Simulation summary

With rev-vdW-DF2, we obtain for the sublimation Mn2(C4H14NSi2)4(s) → Mn2(C4H14NSi2)4(g) (C4H14NSi2 has SMILES C[SiH](C)[N-][SiH](C)C) (molecular crystal, space group P-1, 1 formula unit per primitive cell) (remark: this method missed its lab check on differences between like compounds; the crystal's bond lengths may be wrong, to judge by measurements) a zero-point energy difference (gas − solid) of -3.8 kJ mol⁻¹.